clean Au(111), O atom (in ClMoO2; bonded to Mo; one of 2 alike) of the adsorbed product of the step MoO2Cl2 → MoO2Cl* + Cl*, coverage 0.86 per nm² by r2SCAN ΔSCF on r2SCAN+rVV10 geometries (remark: not checked against measurements; the real surface's full reconstruction is left out; the product may have lower forms) -> core-level O 1s binding-energy shift (relative to O bonded to Mo in gaseous MoO2Cl2, after adding the adsorbate-free surface's work function) -3.47 eV, initial-state part of the O 1s shift (relative to O bonded to Mo in gaseous MoO2Cl2, after adding the adsorbate-free surface's work function) -0.50 eV, final-state (screening) part of the O 1s shift (relative to O bonded to Mo in gaseous MoO2Cl2, after adding the adsorbate-free surface's work function) -2.97 eV